{"compound": "pair of neutral Fe and Rh atoms in vacuum", "system": "minimum-energy electronic state among those found", "method": "scalar-relativistic r2SCAN", "highest occupied molecular orbital energy at a separation of 0.25 Å [eV]": -1.73, "highest occupied molecular orbital energy at a separation of 0.3 Å [eV]": -3.19, "highest occupied molecular orbital energy at a separation of 0.35 Å [eV]": -4.18, "highest occupied molecular orbital energy at a separation of 0.4 Å [eV]": -4.99, "highest occupied molecular orbital energy at a separation of 0.45 Å [eV]": -5.04, "highest occupied molecular orbital energy at a separation of 0.5 Å [eV]": -4.76}
{"compound": "pair of neutral Sc and La atoms in vacuum", "system": "minimum-energy electronic state among those found", "method": "scalar-relativistic r2SCAN", "highest occupied molecular orbital energy at a separation of 2.2 Å [eV]": -2.95, "highest occupied molecular orbital energy at a separation of 2.4 Å [eV]": -3.02}